compound & symmetry & theory & result \\
\hline
WAu5 & No. 10 & AM05 & density of states within about 0.4 eV of the Fermi level 0.843 states/eV per atom \\
ZrCuNi3Ga & No. 160 & DFT-PBEsol & density of states within about 0.4 eV of the Fermi level 0.715 states/eV per atom; shear modulus (Hill average) 59.93 GPa; Young's modulus (Hill average) 161.8 GPa; highest zone-centre vibration of the computed cell 383.4 cm⁻¹; Poisson's ratio (Hill average) 0.350; longitudinal speed of sound in a polycrystal 5.474 km/s \\
D022 NbAl3 & I4/mmm & rSCAN & density of states within about 0.4 eV of the Fermi level 0.155 states/eV per atom \\
Ta5Nb3Se4 & No. 107 & BEEF-vdW & density of states within about 0.4 eV of the Fermi level 0.607 states/eV per atom; energy of mixing from Ta2Se and Nb2Se in the P4/nmm structure -28.81 meV/atom \\
AlB2-type HfB2 & No. 191 & LAK & density of states within about 0.4 eV of the Fermi level 0.096 states/eV per atom \\
InGa3As2N2 & No. 6 & DFT (r2SCAN) & density of states within about 0.4 eV of the Fermi level 0.077 states/eV per atom; highest zone-centre vibration of the computed cell 553.5 cm⁻¹; energy of mixing from InGa3As4 and InGa3N4 in the Pm structure 236.3 meV/atom \\
Fe8Co2SnGe & No. 139 & DFT (r2SCAN) & density of states within about 0.4 eV of the Fermi level 0.614 states/eV per atom; spin polarisation near the Fermi level -46.45 %; largest spin moment on one atom 2.972 μB \\
Nb2Ni4Al3Ge3 & No. 139 & optB88-vdW & density of states within about 0.4 eV of the Fermi level 0.368 states/eV per atom \\
WSi5C6 & C222 & hybrid DFT (HSE06) & density of states within about 0.4 eV of the Fermi level 0.310 states/eV per atom \\
Sn4Cd2SeTe5 & No. 156 & TASK & density of states within about 0.4 eV of the Fermi level 0.077 states/eV per atom \\
Ba4Sr6PdPt & C2/m & WC & density of states within about 0.4 eV of the Fermi level 0.851 states/eV per atom; energy of mixing from Ba2Sr3Pd and Ba2Sr3Pt in the Immm structure -1.746 meV/atom \\
Ni2PtSe6 & No. 148 & r²SCAN+D3(BJ) & density of states within about 0.4 eV of the Fermi level 0.394 states/eV per atom; highest zone-centre vibration of the computed cell 273.6 cm⁻¹; energy of mixing from NiSe2 and PtSe2 in the P-3m1 structure 8.751 meV/atom \\